formula  symmetry  theory  calculated least direct gap [eV]
Gd(CN2)Cl  P21/m  HSE06  4.95